Computed values

Task: estimate the r2SCAN meta-GGA result for the Nb 3d core level of Nb3S4 [P63/m] (reference: niobium, in space group 229).
Answer: binding energy E<sub>B</sub> (E<sub>F</sub> = 0) 203.37 eV, core-electron binding energy shift (ΔCEBE) 1.07 eV, initial-state BE shift 1.11 eV and final-state contribution to the core-level shift -0.04 eV

Q: What does r2SCAN meta-GGA give for the Ga 2p core level of Ta2GaC MAX phase [P63/mmc] (reference: gallium, in space group 64)?
A: The binding energy E<sub>B</sub> (E<sub>F</sub> = 0) is 1116.34 eV, the core-electron binding energy shift (ΔCEBE) is -0.06 eV, the initial-state BE shift is -0.17 eV and the final-state contribution to the core-level shift is 0.11 eV.

Task: estimate the r2SCAN meta-GGA result for the W 4f core level of WRh<sub>3</sub> [P6<sub>3</sub>/mmc] (reference: tungsten, in space group 229).
Answer: binding energy E<sub>B</sub> (E<sub>F</sub> = 0) 32.01 eV, core-electron binding energy shift (ΔCEBE) 0.61 eV, initial-state BE shift 0.85 eV and final-state contribution to the core-level shift -0.24 eV

Q: What does r2SCAN meta-GGA give for the Te 3d core level of hexagonal Ge2Sb2Te5 [P-3m1] (reference: NiTe2, in space group 164)?
A: The binding energy E<sub>B</sub> (E<sub>F</sub> = 0) is 572.95 eV, the core-electron binding energy shift (ΔCEBE) is 0.33 eV, the initial-state BE shift is 0.04 eV and the final-state contribution to the core-level shift is 0.30 eV.

Q: What does r2SCAN meta-GGA give for the Mg 2p core level of La<sub>2</sub>MgNi<sub>2</sub> [P4/mbm] (reference: magnesium, in space group 194)?
A: The binding energy E<sub>B</sub> (E<sub>F</sub> = 0) is 48.79 eV, the core-electron binding energy shift (ΔCEBE) is -0.71 eV, the initial-state BE shift is -0.70 eV and the final-state contribution to the core-level shift is -0.01 eV.

Task: estimate the HSE06 hybrid DFT result for the Sn 3d5/2 core level of ZrSn2 [Fddd].
Answer: binding energy E<sub>B</sub> (E<sub>F</sub> = 0) 482.16 eV

Q: What does r2SCAN meta-GGA give for the Ti 2p core level of Ti<sub>4</sub>GeSi<sub>7</sub> [P-1] (reference: titanium, in space group 194)?
A: The binding energy E<sub>B</sub> (E<sub>F</sub> = 0) is 454.00 eV, the core-electron binding energy shift (ΔCEBE) is 0.20 eV, the initial-state BE shift is 0.07 eV and the final-state contribution to the core-level shift is 0.13 eV.

Q: What does HSE06 hybrid DFT give for the O 1s core level of Y<sub>2</sub>BiO<sub>2</sub> [I4/mmm]?
A: The binding energy E<sub>B</sub> (E<sub>F</sub> = 0) is 529.30 eV.

Task: estimate the r2SCAN meta-GGA result for the Si 2p core level of LaFeSi<sub>2</sub> [Cmcm] (reference: silicon, in space group 227).
Answer: binding energy E<sub>B</sub> (E<sub>F</sub> = 0) 98.57 eV, core-electron binding energy shift (ΔCEBE) -0.22 eV, initial-state BE shift 0.18 eV and final-state contribution to the core-level shift -0.39 eV

Q: What does HSE06 hybrid DFT give for the C 1s core level of alpha-Nb<sub>2</sub>C [Pnma]?
A: The binding energy E<sub>B</sub> (E<sub>F</sub> = 0) is 282.15 eV.

Task: estimate the r2SCAN meta-GGA result for the Co 2p core level of CoNi<sub>3</sub>Si<sub>8</sub> [Pm-3m] (reference: CoTe2, in space group 164).
Answer: binding energy E<sub>B</sub> (E<sub>F</sub> = 0) 779.34 eV, core-electron binding energy shift (ΔCEBE) 1.28 eV, initial-state BE shift 1.17 eV and final-state contribution to the core-level shift 0.12 eV

Task: estimate the HSE06 hybrid DFT result for the S 2p3/2 core level of Sc3Se3S [I4132].
Answer: binding energy E<sub>B</sub> (E<sub>F</sub> = 0) 162.91 eV

Task: estimate the HSE06 hybrid DFT result for the N 1s core level of Ta<sub>4</sub>CN<sub>3</sub> [Pm-3m].
Answer: binding energy E<sub>B</sub> (E<sub>F</sub> = 0) 398.01 eV

Task: estimate the r2SCAN meta-GGA result for the Bi 4f core level of InBi [P4/nmm] (reference: bismuth, in space group 166).
Answer: binding energy E<sub>B</sub> (E<sub>F</sub> = 0) 156.45 eV, core-electron binding energy shift (ΔCEBE) -0.55 eV, initial-state BE shift -0.30 eV and final-state contribution to the core-level shift -0.25 eV

Q: What does r2SCAN meta-GGA give for the Sn 3d core level of PdSn3 [Cmce] (reference: white tin, in space group 141)?
A: The binding energy E<sub>B</sub> (E<sub>F</sub> = 0) is 485.14 eV, the core-electron binding energy shift (ΔCEBE) is 0.24 eV, the initial-state BE shift is 0.17 eV and the final-state contribution to the core-level shift is 0.07 eV.

Task: estimate the HSE06 hybrid DFT result for the La 3d5/2 core level of LaIr<sub>4</sub>B<sub>4</sub> [P4<sub>2</sub>/n].
Answer: binding energy E<sub>B</sub> (E<sub>F</sub> = 0) 827.58 eV